1. amorphous 5:1:6 indium-gallium-zinc oxide, O atom (bonded to 2 In and 1 Ga; 3.17 Å from the defect) at interstitial H (charge -1; as H on metal; nearest metals Zn at 1.6 Å, Zn at 1.7 Å, In at 3.1 Å, In at 3.4 Å and Zn at 3.4 Å): HSE06 on r2SCAN geometries (remark: such values missed their lab check; a learned potential made the glass; usually not the lowest form at this charge; includes a lasting rearrangement of the glass) quadrupole coupling C_Q of ¹⁷O 5.81 MHz
2. near-interface O dangling bond back-bonded to two Hf for amorphous HfO2 on monolayer MoS2, 1.2 Å into the amorphous HfO2 from interface 1, total charge 0, reaction: O-H → bare O + H on a nearby anion: HISS (remark: one path at one site in one model; the products have a lower arrangement; not checked against measurements) reverse barrier 0.32 eV, reaction energy (final less initial state) 0.65 eV
3. elementary step Rh(CH2CHCH2)(CO)2* → Rh(CO)2* + CH2CHCH2* on RhAl(110) (Al/Rh termination) precovered with 2.0 CH3CH(CH2)CH3 per nm², 1.01 nm² cell: harmonic transition-state theory on RPBE//rev-vdW-DF2 (remark: the layer rearranges into a higher form than its reference, and a lower one may exist; may be too fast, as any rise to the separated fragments isn't counted) log10 of the forward rate constant in s⁻¹ (200 °C) 7.9, log10 of the forward rate constant in s⁻¹ (300 °C) 8.9, log10 of the forward rate constant in s⁻¹ (400 °C) 9.6, log10 of the reaction probability per collision from the gas (300 °C, if the layer doesn't block it) -3.7
4. titanium aluminide (P4/mmm), suspended (111)-oriented film, 2.31 nm in thickness,, indices of the four-atom cell, 10 atomic layers, 300 K, current along [1-10]: r2SCAN (remark: not checked against measurements; a lower magnetic state may have been missed; magnetic here, unlike the bulk, perhaps spuriously; functionals differ widely on its moments) ballistic conductance per width 15.3 G₀/nm, ballistic conductance per cross-sectional area 0.513 ×10¹⁵ S/m², ratio to the bulk's ballistic conductance per area 0.610, ratio to the bulk's conductivity (at the same constant relaxation time) 0.466, share of the ballistic conductance in the majority spin channel 49 %
5. amorphous 1:1:2 indium-gallium-zinc oxide, O atom (bonded to 2 Ga and 1 Zn; 1.76 Å from the defect) at interstitial H (charge +1; as a hydroxyl; nearest metals Zn at 2.4 Å, Zn at 2.6 Å, Ga at 2.6 Å, In at 2.8 Å and Ga at 2.8 Å): LAK on r2SCAN geometries (remark: such values missed their lab check; a learned potential made the glass) quadrupole coupling C_Q of ¹⁷O 3.68 MHz
6. thermal rhodium ALD on Rh(100) with CpRh(ethylene)2 pulsed first and N2H4 second, doses: 10 Pa for 2 s then 100 Pa for 10 s, with 5 s purges: a mean-field microkinetic model on RPBE//rev-vdW-DF2 (worse than guessing on published processes) (remark: this model missed its lab check; the precursor already loosens a ligand as it lands; the model has no sink for the precursor's carbon, so any that stays limits growth; no growth of Rh, with solid C favoured; that may be false, as this functional puts deposition too far uphill) net Rh growth per cycle (100 °C) 0.00 atoms/nm², net Rh growth per cycle (200 °C) 0.00 atoms/nm², net Rh growth per cycle (300 °C) 0.00 atoms/nm², net Rh growth per cycle (400 °C) 0.029 atoms/nm²
7. uncoated MgO(100) substrate, ordered monolayer of the carboxylic acid C11H5F17O2 (R-COOH → RCOO* + H*, R = 1H,1H,2H,2H-perfluorodecyl, H* on a surface anion): rev-vdW-DF2 (remark: this kind of calculation missed its lab check) packing density with the lowest energy per molecule (out of 2.84, 3.25 and 3.79) 3.25 molecules/nm²
8. zinc-blende GaP (F-43m), O on P's site next to S on P's site, charge +1, spin 1/2, about Cs symmetry, nucleus: S with 4 Ga at 2.42 to 2.46 Å, part of the defect, 2.46 Å from the atom with the most spin: PBEsol on HSE06 geometries (remark: this charge is never the stable one; the isotropic part lacks core polarization) isotropic ³³S hyperfine coupling a 19.2 MHz, axial ³³S hyperfine coupling b (A∥ = a + 2b) 3.86 MHz
9. ordered Ga0.25Al0.75P (P-43m), Cd on the Ga site (Cd_Ga), an ordered alloy: DD-RSH-CAM (remark: this charge state isn't settled) distance from the Cd atom to its nearest neighbour, P (charge +1) 2.50 Å, displacement of the Cd atom from the lattice site (charge +1) 0.07 Å, distance from the Cd atom to its nearest neighbour, P (charge 0) 2.50 Å, displacement of the Cd atom from the lattice site (charge 0) 0.05 Å, distance from the Cd atom to its nearest neighbour, P (charge -1) 2.52 Å, displacement of the Cd atom from the lattice site (charge -1) 0.01 Å
10. zinc-blende gallium arsenide, complex of Mg on the Ga site and Te on the As site (Mg_Ga–Te_As), charge 0, atom: Mg with 3 As at 2.51 Å and 1 Te at 2.75 Å, part of the defect: HSE06 ΔSCF on r2SCAN geometries (remark: such values missed their lab check, which had only other elements; one k-point can split like atoms by about 0.3 eV; the frozen core may make Mg's shifts 10 to 20% too large) core-level Mg 2p binding-energy shift (relative to Mg on Ga's site at charge -1) 0.49 eV
11. reactant complex of the gas-phase oxidative addition Cu(hfac) + HI → CuH(hfac)I, singlet; hfac: hexafluoroacetylacetonate: ωB97M-V//ωB97X-D3(BJ) (remark: not checked against measurements) enthalpy at 298 K relative to the separated reactants -75.6 kJ/mol
12. amorphous In-Ga-Zn oxide (In:Ga:Zn = 2:1:2), O atom (bonded to 1 In, 1 Ga and 1 Zn at 1.83 to 2.11 Å), defect-free, quenched sample 6: r2SCAN with semicore states (remark: such values missed their lab check; a learned potential made the glass) quadrupole coupling C_Q of ¹⁷O 4.52 MHz
13. Al0.75Sc0.25N (wurtzite), O content 6.25% of anion sites, compensating cation vacancies 2.08% of cation sites, (0001) film at 0% biaxial strain, one quasi-random Al35Sc12N45O3 cell, uniform polarization reversal through the layered hexagonal structure: HSE06 on r2SCAN+rVV10 geometries (remark: not checked against measurements) switching barrier 283.9 meV per formula unit
14. La segregated to the coincidence interface between Cu(111) and Ru(0001), one solute atom per 0.72 nm², matched at 13:12 surface cells, rotated by 16.1°, Ru strained by -2.7% and -2.7%: RPBE (remark: the same calculation in r2SCAN missed its lab check; an idealized interface, with no sites tried inside the Ru; the conductor would break within itself first) Rice-Wang change in the work of separation per solute atom (negative if embrittling) (solute on the Cu fracture surface) -1.29 eV
15. tantalum (P42/mnm), substitutional Ag impurity (Ag_Ta), the lowest of the inequivalent sites: RPBE on r2SCAN geometries (remark: not checked against measurements) solution energy (against bulk Ag) 0.80 eV
16. V_Ga near the interface of pseudomorphic Al0.5Ga0.5N on GaN(0001), 1.0 Å into the Al0.5Ga0.5N from interface 2, the N face, (000-1), of GaN against Al0.5Ga0.5N, at a site bonded to 4 N: HSE06 (remark: one site in one model; shallow levels aren't counted; the defect moves or rebonds away from this site) stable charge with the Fermi level at the VBM of GaN 3 e, stable charge with the Fermi level at the CBM of GaN -3 e